- L12 NbRu3 (Pm-3m), Si substituting for Nb, 12.5% Si: MVS N(E) within ~0.4 eV of E<sub>F</sub> 1.051 states/eV per atom
- In<sub>5</sub>N<sub>2</sub>As<sub>3</sub> (Cm), Si at the N position (SiN), 1-in-6 replacement: WC N(E) within ~0.4 eV of E<sub>F</sub> 0.195 states/eV per atom